Simulation summary

Zn23GeMo8N32 (P1) (no spin) was studied in r2SCANh, where its calculated band gap E_g equals 1.63 eV. antifluorite potassium sulfide was studied in HSE06, where its calculated minimum direct band gap equals 3.57 eV. LiTiSiO4 (C222_1) (nonmagnetic calculation) was studied in HSE06, where its atomic volume equals 9.3 Å^3/atom. Within HSE06, Na15Mg4Al7Sn4O30 (C2) is found to have a calculated band gap E_g of 4.91 eV.